Calculated properties

SCAN gives LiSr4Ta2NbO12 [I4/mmm] (remark: doubtful: it includes the strain energy of another functional's geometry) an E_mix (ref. LiSr₄Ta₃O₁₂ and LiSr₄Nb₃O₁₂, both Im-3m) of -0.493 meV per atom.